La₂O₃ [R3̄c]
functional: HISS
remark: doubtful: it includes the strain energy of another functional's geometry
structural energy difference relative to the P3̄m1 form: 46.40 meV per atom

GeP [R-3m]
functional: MS-B86bl
remark: doubtful: it includes the strain energy of another functional's geometry
structural energy difference relative to the P3̄m1 form: -30.63 meV per atom